Simulation summary

Compound	Space group	Case	Theory	Electron work function [eV]
TiTa5C6	C2/m	(131) face	DFT-r2SCAN	3.53